First-principles data

MoNb4SiSn2 (I4/mcm) by r²SCAN → modulus of rigidity (G) 86 GPa, E-modulus 223 GPa
Ac2I2Sn (R-3m) by r²SCAN → crystallographic density Dx 5.96 g/cm³, ΔE vs. competing phases -42 meV per atom, cohesive energy per atom 3.99 eV/atom
AlMg3Pt2 (Fd-3m) by r²SCAN → formation enthalpy -0.9 eV/atom
Hg3In2Se6 (C2) by HSE06 → magnetic moment per atom 0.0 μB/atom
CoPZr2 (P21/m) by r²SCAN+rVV10 → magnetic moment per atom 0.0 μB/atom
Bi24NbSb7Se48 (P1) by r²SCAN+rVV10 → calculated VBM–CBM gap 0.3 eV
Li4Mn3Ti2O10 (P-1) by r²SCAN+U → largest atomic magnetic moment 4.14 μ_B, μ0M 0.00 T, energy advantage of parallel spin alignment over the best alternative arrangement -25 meV per magnetic atom
ordered In0.75Al0.25N (Cm) by r²SCAN, harmonic → lowest zone-centre optical mode frequency calculated with r2SCAN (negative if imaginary) 92 cm⁻¹, maximum Γ-point phonon frequency ω_max (r²SCAN, no non-analytic term correction) 645 cm⁻¹, minimum r2SCAN phonon frequency at cell-doubling zone-boundary points (negative if imaginary) 68 cm⁻¹, largest-magnitude imaginary frequency in the r2SCAN phonon spectrum (shown as negative, 0 if none) 0 cm⁻¹, highest phonon frequency calculated with r2SCAN 700 cm⁻¹, phonon DOS centroid (r2SCAN) 374 cm⁻¹
TmZr3 (P63/mmc) by r²SCAN → modulus of rigidity (G) 44 GPa, E-modulus 113 GPa
B4BiO12Sc3 (R32), neutral B vacancy (VB) by r²SCAN+rVV10 → change in net magnetic moment per vacancy 1 μ_B
Ba2CdO3 (C2/c) by the study of doping limits (r²SCAN, against HSE06's band edges) → E_CBM − E_pin for n-type doping 0.38 eV, EF − EV at the p-type doping limit 0.62 eV
Al16HgN16O16Zn15 (Cm) by r²SCANh → bandgap calculated with spin–orbit coupling (SOC) 3.10 eV, crystallographic density Dx 4.90 g/cm³, ΔE vs. competing phases 41 meV per atom
Ti2CF2 (P-3m1) by r²SCAN → atomic volume 11 Å³/atom
Ca2Cu2Ga (Immm) by r²SCAN → mean energy for a set of vacant lattice sites 1.20 eV
Fe12SiB5 (Immm) by r²SCAN → largest atomic magnetic moment 2.63 μ_B, μ0M 1.82 T, magnitude of the spin polarisation P at the Fermi energy 44 %, energy advantage of parallel spin alignment over the best alternative arrangement 85 meV per magnetic atom
Ba2Cu2O3 (C2/m) by HSE06 → calculated VBM–CBM gap 3.5 eV
As4Cd2GeSi (I-4) by the study of doping limits (r²SCAN, against HSE06's band edges) → E_CBM − E_pin for n-type doping -0.235 eV, EF − EV at the p-type doping limit -0.22 eV
O28RuSi8Ti7 (P1) by r²SCAN+U → formation enthalpy -3.0 eV/atom
Sm3SnN (Pm-3m) by r²SCAN (remark: 4f moments left out) → magnetic moment per atom 0.0 μB/atom
P4SiSnZn2 (I-4) by derived from a search for surface states (r²SCAN) (remark: may differ on a face or cut of like energy) → surface-to-bulk band gap ratio (semilocal DFT) 57 %
Ag4Nd3Sn4 (114) (Immm) by r²SCAN → specific surface energy 1.0 J/m^2
CsCl-type CaCd (210) by r²SCAN → specific surface energy 0.8 J/m^2
LuNbSi (P4/nmm) by r²SCAN (remark: the magnetic order is undecided) → largest atomic magnetic moment 0.17 μ_B, μ0M 0.12 T, magnitude of the spin polarisation P at the Fermi energy 18 %, energy advantage of parallel spin alignment over the best alternative arrangement 2 meV per magnetic atom
Al5Ge (Cmmm), (101) surface by r²SCAN → specific surface energy 0.9 J/m^2
EuO6RhSr3 (R-3c) by r²SCAN → magnetic moment per atom 0.0 μB/atom
La3AuO (Pnma), (121) surface by r²SCAN → E_vac − EF 2.5 eV
TiSi2-type titanium digermanide (010) by r²SCAN → specific surface energy 1.3 J/m^2
BaGe7N10 (Pc) by r²SCAN → formation enthalpy -0.3 eV/atom
actinium mononitride (P63mc) by r²SCAN → formation enthalpy -1.3 eV/atom
rhombohedral lanthanum aluminum oxide, Ca at an interstitial site (Ca_i) by the study of a defect (r²SCAN, against HSE06's band edges, with one trapped carrier's self-interaction removed) → defect formation energy E_f (EF at midgap, most favorable chemical potentials) 6.27 eV, formation energy of the interstitial with the Fermi level at midgap, referenced to the pure element 5.46 eV
As3Cd2Ge2P (C2), Ta incorporated on the Ge sublattice (TaGe) by the study of a defect in HSE06 (with r²SCAN+rVV10's lattice and size correction) → HSE06 trap depth of the deepest defect level, relative to the nearest band edge 0.37 eV, Ta donor level below the conduction band minimum (HSE06) 0.37 eV
Hf5N2 (510) (C2/c) by LDA → E_vac − EF 4.2 eV